{"compound": "a free-standing (001) film of 6 cation layers cut from monoclinic (P21/c) ZrO2", "system": "2×1 cell, bare, doped with 2 Sc for Zr and 1 O vacancy per 54 Å² cell, dopants in the middle layers", "method": "one-shot HSE06 on r2SCAN+rVV10 orbitals and geometries", "remark": "not checked against measurements; the doped film is only metastable; includes a rearrangement of a face", "solution energy (taking up bixbyite Sc2O3 and giving off monoclinic ZrO2) [eV per Sc]": 0.665}
{"compound": "a free-standing (001) film of 6 cation layers cut from monoclinic (P21/c) HfO2", "system": "2×1 cell, bare, doped with 2 Sc for Hf and 1 O vacancy per 53 Å² cell, dopants in the middle layers", "method": "r2SCAN on r2SCAN+rVV10 geometries", "remark": "not checked against measurements", "solution energy (taking up bixbyite Sc2O3 and giving off monoclinic HfO2) [eV per Sc]": 0.772, "magnitude of the change on doping in the vacuum-level step [eV]": 0.48}
{"compound": "a free-standing (101) film of 6 cation layers cut from anatase (I41/amd) TiO2", "system": "2×1 cell, bare, doped with 2 Sc for Ti and 1 O vacancy per 39 Å² cell, dopants in the second cation layer", "method": "r2SCAN on r2SCAN+rVV10 geometries", "remark": "not checked against measurements", "solution energy (taking up bixbyite Sc2O3 and giving off rutile TiO2) [eV per Sc]": 0.966, "change on doping in the vacuum-level step (face near the dopants minus far face) [eV]": -0.53}